DFT results

cubic LiZrPtGa (F-43m) / WC / electron effective mass m*: 1.85 m_e
tetragonal RuNi2Al2Ge (I4/mmm) / DFT-r2SCAN (remark: doubtful: the cell and its end members may not have kept one structure) / alloy formation enthalpy from the P4/mmm parent compounds RuNi2Al3 and RuNi2Ge3: -15.31 meV per atom
AlNb2Mo3 (Cmmm) / MACE-MPA-0 (machine-learned potential) / bulk modulus B: 209 GPa
monoclinic ordered MgHfAs0.5P1.5 (Pm) / MN12-L / D(E) averaged from about 0.2 eV below to about 0.2 eV above E_F: 0.107 states/eV per atom